| Crystal | Symmetry | Case | Functional | net spin moment [μ_B/atom] |
|---|---|---|---|---|
| TiTa<sub>2</sub>CN<sub>2</sub> | P3m1, trigonal | at the lattice parameters of TiW<sub>2</sub>CN<sub>2</sub> | HSE06 | 0.0 |
| MnCo<sub>2</sub>CuN | P4/mmm, tetragonal | - | r2SCAN | 1.3 |